First-principles data

PET-MAD-S 1.6 (machine-learned potential) gives a neutral mercury vacancy defect (VHg) (site 2 of 2) in cadmium mercury selenide CdHg₃Se₄ (space group P4̄2m) (referenced to the elemental phases, 32 atoms per supercell, biaxial ε∥ = -0.5% in (001)) a defect formation energy of 1.9 eV.

rev-vdW-DF2 predicts that a neutral titanium vacancy defect (VTi) (site 3 of 3) in Ti-Ta-Al compound Ti₃TaAl₈ (space group Imm2) (24-site supercell, all Δμ = 0 relative to the elemental phases) (remark: doubtful: it includes the strain energy of another functional's geometry) has a defect formation energy of 1.9 eV.

PET-OMat-S (machine-learned potential) predicts that a neutral bismuth vacancy defect (VBi) in SnBiSbTe₄ (space group C2/m) (42-site supercell, all Δμ = 0 relative to the elemental phases) (remark: doubtful: it includes the strain energy of another functional's geometry) has a defect formation energy of 1.6 eV.

rev-vdW-DF2 predicts that a neutral molybdenum vacancy defect (VMo) (site 1 of 2) in tungsten molybdenum telluride WMo₃Te₈ (space group Imm2) (24-site supercell, all Δμ = 0 relative to the elemental phases) has a defect formation energy of 2.9 eV.

SevenNet-l3i5 (machine-learned potential) gives a neutral cobalt antisite on the tantalum site (CoTa) in Ta-Nb-Co compound TaNbCo₄ (space group F4̄3m) (24-site supercell, all Δμ = 0 relative to the elemental phases) a defect formation energy of 0.7 eV.

r2SCAN gives a neutral nitrogen vacancy defect (VN) (next to 3 In and 3 Sc) in indium scandium aluminum nitride InScAlN₃ (space group P3m1) (24-site supercell, all Δμ = 0 relative to the elemental phases) a defect formation energy of 3.3 eV.

PBEsol predicts that a neutral sulfur vacancy defect (VS) in aluminum sulfide Al₂S₃ (space group R3̄c) (supercell size: 30 atoms, chemical potential limit: Al-rich) has a defect formation energy of 2.0 eV.

LDA gives a neutral silicon vacancy defect (VSi) in SiGe (space group C2/m) (-1% equibiaxial strain in (112̄0) ∥ cubic {110}, supercell size: 36 atoms, μ at the Si-rich limit) (remark: doubtful) a defect formation energy of 2.9 eV.

SevenNet-l3i5 (machine-learned potential) predicts that a neutral aluminum vacancy defect (VAl) (next to 3 Ru) in Ru-Ni-Al compound RuNiAl₆ (space group P6̄m2) (32-site supercell, all Δμ = 0 relative to the elemental phases) has a defect formation energy of 1.3 eV.

PBE gives a neutral native oxygen interstitial (Oᵢ) in wurtzite MgO (space group P6₃mc) (supercell size: 36 atoms, chemical potential limit: Mg-rich) a defect formation energy of 6.8 eV.

MACE-MPA-0 (machine-learned potential) gives a neutral titanium vacancy defect (VTi) (site 1 of 2) in tantalum titanium selenide TaTi₃Se₈ (space group P3̄m1) (36-site supercell, all Δμ = 0 relative to the elemental phases) (remark: doubtful: it includes the strain energy of another functional's geometry) a defect formation energy of 5.2 eV.

r2SCAN gives a neutral silicon vacancy defect (VSi) in alpha-quartz SiO₂ (space group P3₂21) (supercell size: 27 atoms, chemical potential limit: O-rich) (remark: doubtful: it includes the strain energy of another functional's geometry) a defect formation energy of 7.6 eV.

PBEsol gives a neutral lead vacancy defect (VPb) in tetragonal PbTiO₃ (30-site supercell, all Δμ = 0 relative to the elemental phases) a defect formation energy of 4.1 eV.

PBEsol predicts that a neutral P vacancy in GaP (space group C2/m) (under -1% of biaxial strain in the (11-20) plane, 36-atom cell, Ga-rich) has a defect formation energy of 1.9 eV.

PBE+D3(BJ) gives a neutral hafnium vacancy defect (VHf) (site 2 of 3) in Hf₃Ti₂Se₆Te₄ (space group P3m1) (45-site supercell, all Δμ = 0 relative to the elemental phases) a defect formation energy of 6.7 eV.

MACE-MPA-0 (machine-learned potential) predicts that a neutral In vacancy in InAlO3 (space group R32) (40-atom cell, from the pure elements) has a defect formation energy of 6.3 eV.